180° polarization domain wall on the (010) plane of orthorhombic ZrO2 (space group No. 29, Pca2_1), with the tetragonal pattern reversed and the polar layers in register, which is locally Pbca, strained across the polar axis by 0% along a and +1.5% along b | HSE06 on r²SCAN+rVV10 geometries (remark: not checked against measurements) | domain wall energy per unit area 10.8 mJ/m²